First-principles data

We ran GGA-PBEsol on monoclinic ordered Ge0.5Si0.5O2 (P21) (remark: doubtful) and found that its hole mass (harmonic mean over directions) is 2.748 m_e. When trigonal GaAlNAs (P3m1) is calculated with PET-MAD-S 1.6 (machine-learned potential), the volume is 16.5 Å³ per atom.